Formula; Space group; Theory; Density of electronic states g(E) within roughly 0.4 eV on either side of the Fermi level [states/eV per atom]
Bi2Te3-type indium(III) telluride; #166; MS1; 0.336